Crystal, Space group, Case, Functional, Remark, Result
a-Al2O3 with an OH site density of 7.2 sites/nm², -, "reaction O-[C5H15N2Si]* + MoO2Cl2 → O-MoO2Cl* + [C5H15N2Si]Cl at a full inhibitor layer of tris(dimethylamino)(methyl)silane (bound by SiMe(NMe2)3 + H* → SiC5H15N2* + C2H7N; 1.8 per nm²), less one molecule per cell,, slab cell with a surface area of 1.11 nm²", HSE06-D3(BJ)//r2SCAN+rVV10, not checked against measurements; one patch of a glass that a learned potential made; the slab has a lower form, reaction energy (from the separated reactants to the adsorbed products) -0.63 eV; reaction energy (from the separated reactants to the separated products) 0.24 eV
HfO2 (Pca2₁), -, "(001)-oriented film, 0% biaxial strain", G0W0@r2SCAN on r2SCAN+rVV10 geometries, not checked against measurements, computed band gap 6.47 eV
amorphous In-Ga-Zn oxide (In:Ga:Zn = 5:1:6), -, "O atom (neighbours Zn at 1.95 Å (which has 4 O), Zn at 1.98 Å (4 O), Zn at 1.99 Å (3 O), Zn at 2.00 Å (4 O); 2.34 Å from the defect) at an O vacancy (charge 0; the missing O was bonded to 1 In and 3 Zn; nearest metals In at 1.5 Å, Zn at 1.8 Å, Zn at 1.9 Å, Zn at 2.6 Å and Zn at 3.0 Å)", r²SCAN, such values missed their lab check; a learned potential made the glass, quadrupole coupling C_Q of ¹⁷O -3.38 MHz; field-gradient asymmetry η 0.65
alpha-quartz silica, P3_221, "Ge–F complex (Ge_Si–F_i), charge 0, spin 1/2, about C1 symmetry, nucleus: Si with 4 O at 1.61 to 1.62 Å, 4.29 Å from the atom with the most spin", r2SCAN on HSE06 geometries, "HSE06, which gave the structure, may spread the hole too far", net spin on the atom (in its Voronoi cell) 0.000 electrons